formula & case & method & remark & specific resistance added to the clean boundary's [fΩ m²] & specific resistance [fΩ m²] & mean electron reflection probability [%] & Landauer conductance per area [×10¹⁵ S/m²] \\
\hline
Ti at the Σ5 (310)[001] symmetric tilt grain boundary in bcc W & replacing W, 6.3 solute atoms per nm² & PBEsol + spin-orbit coupling + Landauer transport & the same calculation in r2SCAN missed its lab check on pure metals' clean boundaries; the solute hardly binds there; the solute's site lies off the boundary plane; may not be converged & 0.52 & 1.76 & 58.7 & 0.3330 \\
C at the Σ19 (331)[1-10] symmetric tilt grain boundary in fcc Cu & interstitial, 0.9 solute atoms per nm² & LAK + Landauer transport & the same calculation in r2SCAN missed its lab check on pure metals' clean boundaries; may not be converged & 0.052 & 0.315 & 26.7 & 0.8458 \\